First-principles data

NaMgBi [Cmc2_1, No. 36]; a switching path (energies and Berry phases in r2SCAN+rVV10); ideal switching field 21.9 MV/cm; ideal switching-to-depolarizing field ratio Esw/E_dep (E_dep = P/ε_0) 12.86 %
Li2CuBr2Cl [Cmc2_1, No. 36]; a switching path (energies and Berry phases in r2SCAN+rVV10); ideal switching field 19.3 MV/cm
LiYF4 [P4/nbm, No. 125]; a symmetry test for polarity (on r2SCAN's structure); ideal switching field 0.0 MV/cm
K2(HTeO3)2·H2O [P2_1, No. 4]; a switching path (energies and Berry phases in r2SCAN+rVV10); ideal switching field 21.9 MV/cm